SnBa2Ge (space group C2, No. 5) was studied in HSE06 hybrid DFT, where its volume equals 36.5 Å³/atom. Al4PdNiRu4 (space group Amm2, No. 38) was studied in HSE06 hybrid DFT (remark: doubtful: the cell and its end members may not have kept one structure), where its energy of mixing from Ru2NiAl2 and Ru2PdAl2 in the I4mm structure equals 21.81 meV/atom. Within MACE-MPA-0 (machine-learned potential), WTi3CN (space group Imm2, No. 44) is found to have a shear modulus (Hill average) of 88.66 GPa, a Young's modulus (Hill average) of 229.2 GPa, a Poisson's ratio (Hill average) of 0.293, a longitudinal speed of sound in a polycrystal of 6.255 km/s, a transverse speed of sound in a polycrystal of 3.387 km/s and an elastic Debye temperature of 482.9 K. CsSnCO3F (space group P-6m2) was studied in EV93, where its mean electronic relative permittivity equals 3.525, its long-wavelength refractive index (mean over directions) equals 1.877 and its birefringence (extraordinary less ordinary index) equals -0.139. Within rVV10, SnHfS2Te2 (space group P3m1, No. 156) is found to have a bulk modulus of 32 GPa. ScPdNi4 (space group F-43m) (+3% uniaxial strain along [110], other dimensions held) was studied in SevenNet-0 (machine-learned potential), where its energy relative to the unstrained cell equals 8.709 meV/atom and its uniaxial stress, positive in tension equals 6.957 GPa. Within PET-OMat-S (machine-learned potential), Ga3As2Sb (space group P63mc) is found to have a formation energy of -0.23 eV/atom. 15R-ZnS (-4.5% uniaxial strain along [1-100]) was studied in Stillinger-Weber (force field), where its energy relative to the unstrained cell equals 10.15 meV/atom and its uniaxial stress, positive in tension equals -4.026 GPa.